Task: estimate the r2SCAN + T-matrix and Boltzmann transport result for interstitial P in alpha-Al2O3 [R-3c] (charge -1, no free-carrier scattering, 1e20 defects/cm³, averaged over directions) (remark: this method missed its lab check on dopants that give free carriers; the defect's scattering is probably a little low).
Answer: lattice thermal conductivity at 300 K with defect scattering from force-constant changes only (defect mass neglected) 25.1 W m-1 K-1

Q: What does HSE06 (partly with r2SCAN force constants) + T-matrix and Boltzmann transport give for oxygen-site arsenic in monoclinic hafnium oxide [P2_1/c] (threefold O site, charge +1, As relaxed off the site, like an interstitial beside a vacancy, no free-carrier scattering, 1e20 defects/cm³, averaged over directions) (remark: the same calculation in r2SCAN missed its lab check on dopants that give free carriers; the defect's scattering is probably a little low; the host's anharmonic force constants fit less well than usual)?
A: The lattice thermal conductivity at 300 K with a boundary scattering length of 20 nm is 4.33 W m-1 K-1, the lattice thermal conductivity at 300 K with a boundary scattering length of 100 nm is 6.12 W m-1 K-1 and the lattice thermal conductivity at 300 K with a boundary scattering length of 1000 nm is 8.25 W m-1 K-1.

Q: What does HSE06 (partly with r2SCAN force constants) + T-matrix and Boltzmann transport give for zinc-site palladium in wurtzite zinc oxide (charge +1, 3 unpaired electrons, no free-carrier scattering, 1e20 defects/cm³, averaged over directions) (remark: the same calculation in r2SCAN missed its lab check on dopants that give free carriers; leaves out scattering by the defect's spin or reorientation)?
A: The lattice thermal conductivity at 300 K with defect scattering from the mass difference only is 48.1 W m-1 K-1.

Task: estimate the r2SCAN + T-matrix and Boltzmann transport result for Cd on Si's site in beta-Si3N4 [P63/m] (charge -2, no free-carrier scattering, 1e20 defects/cm³, averaged over directions) (remark: this method missed its lab check on dopants that give free carriers; the defect's scattering is probably a little low; this method makes the pure crystal's conductivity far too high).
Answer: lattice thermal conductivity κL at 300 K including only the force-constant perturbation of the defect 73.9 W m-1 K-1

Task: estimate the r2SCAN + T-matrix and Boltzmann transport result for indium-site potassium in ZnInGaO4 (indium gallium zinc oxide) [R3m] (ordered model, charge -2, no free-carrier scattering, 1e20 defects/cm³, averaged over directions) (remark: this method missed its lab check on dopants that give free carriers; the defect's scattering is probably a little low; the real, disordered material conducts heat much less well).
Answer: lattice thermal conductivity at 300 K with a boundary scattering length of 20 nm 5.22 W m-1 K-1, lattice thermal conductivity at 300 K with a boundary scattering length of 100 nm 9.01 W m-1 K-1 and lattice thermal conductivity at 300 K with a boundary scattering length of 1000 nm 14.8 W m-1 K-1

Task: estimate the HSE06 (partly with r2SCAN force constants) + T-matrix and Boltzmann transport result for the aluminum interstitial in zinc-blende indium arsenide [F-43m] (charge +3, no free-carrier scattering, 1e20 defects/cm³) (remark: the same calculation in r2SCAN missed its lab check on dopants that give free carriers; the defect's scattering is probably a little low).
Answer: lattice thermal conductivity at 300 K with defect scattering from force-constant changes only (defect mass neglected) 15.1 W m-1 K-1

Q: What does r2SCAN + T-matrix and Boltzmann transport give for carbon-site barium in 4H-silicon carbide (4H polytype, hexagonal (h) C site, charge +2, 2 unpaired electrons, no free-carrier scattering, averaged over directions) (remark: this method missed its lab check on dopants that give free carriers; the defect's scattering is probably a little low; leaves out scattering by the defect's spin or reorientation; rough, as it's largely extrapolated to long waves)?
A: The 300 K lattice thermal conductivity at a defect density of 1E21 cm-3 is 36.4 W m-1 K-1.

Q: What does HSE06 (partly with r2SCAN force constants) + T-matrix and Boltzmann transport give for the tungsten interstitial in c-boron nitride (neutral) (remark: the same calculation in r2SCAN missed its lab check; from a small supercell, whose images affect the defect strongly)?
A: The 300 K lattice thermal conductivity at a defect density of 1E17 cm-3 is 890 W m-1 K-1, the lattice thermal conductivity at 300 K for a defect concentration of 1 × 10¹⁸ cm⁻³ is 800 W m-1 K-1, the κ_lat(300 K) at a defect concentration of 1×10¹⁹ cm⁻³ is 495 W m-1 K-1 and the 300 K lattice thermal conductivity at a defect density of 1E20 cm-3 is 155 W m-1 K-1.